First-principles data

[PBEsol] zirconium dioxide (space group P42/nmc), (100) facet, 3.6-Å-thick slab: electron affinity χ = 2.8 eV; vs lab value: ZrO2 (phase not stated): electron affinity 2.4 eV